{"compound": "monoclinic Fe3Ni4PdPt4", "space_group": "Pm, No. 6", "method": "r2SCAN meta-GGA", "lattice parameter a [angstrom]": 5.254, "cell length b [angstrom]": 3.800, "c-axis lattice parameter [angstrom]": 8.205}
{"compound": "Al2NP", "space_group": "Pmn21", "system": "neutral N vacancy, 32-atom cell, from the pure elements", "method": "HSE06 hybrid DFT", "remark": "doubtful: it includes the strain energy of another functional's geometry", "energy of formation [eV]": 4.20}
{"compound": "rhombohedral InSSeZr", "space_group": "R3m, No. 160", "method": "GGA-PBEsol", "Debye characteristic temperature from elastic data [K]": 236.2}
{"compound": "monoclinic Pb4Se3Sn4Te5", "space_group": "Cm, No. 8", "system": "Bi_{Pb} (site 1 of 3), 1 out of 8", "method": "r2SCAN+rVV10+SOC", "remark": "doubtful: it includes the strain energy of another functional's geometry", "substitutional energy [eV]": 0.87}
{"compound": "orthorhombic Cu5Pd3", "space_group": "Cmmm, No. 65", "system": "Vac_{Cu}^0 (site 2 of 3), 32-atom cell, Cu-rich growth conditions", "method": "MACE-MPA-0 (machine-learned potential)", "energy of formation [eV]": 1.22}
{"compound": "tetragonal Ge2MgRu2", "space_group": "I4/mmm, No. 139", "system": "Li_{Mg}, 1 out of 5", "method": "HSEsol", "near-Fermi-level density of states (DOS, window half-width ≈ 0.4 eV) [states/eV per atom]": 0.309}
{"compound": "tetragonal CoCsK2O2", "space_group": "I4/mmm, No. 139", "method": "mBEEF", "maximum local spin moment [Bohr magnetons]": 1.796}
{"compound": "cubic double perovskite AlO6Sr2Ta", "system": "Bi_{Sr}, 1 out of 8", "method": "HSE06 hybrid DFT", "calculated max. energy gap near EF [eV]": 3.372, "calculated ε(lowest unoccupied) − ε(highest occupied) [eV]": 1.450, "total spin magnetic moment of the cell [Bohr magnetons]": 1, "maximum local spin moment [Bohr magnetons]": 0.323}